First-principles data

Cd2S5Se4TeZn8 (space group Pm) was studied in PBE, where its mean electron effective mass equals 0.13 electron masses.
CsKSe (space group F-43m) was studied in WC, where its mean electron effective mass equals 0.40 electron masses.
cesium strontium chloride (space group Cmcm) was studied in mBJ, where its mean electron effective mass equals 0.94 electron masses.
O3RuTi (space group R3c) was studied in revPBE, where its mean electron effective mass equals 1.47 electron masses.